crystal  space group  case  functional  mean outward relaxation of the nearest neighbours around the defect [Å]  displacement d_max of the most displaced host atom [Å]
MnCrAlO4  Imma  neutral Cr-on-Al antisite, 28-atom cell  r2SCAN meta-GGA  0.064  0.078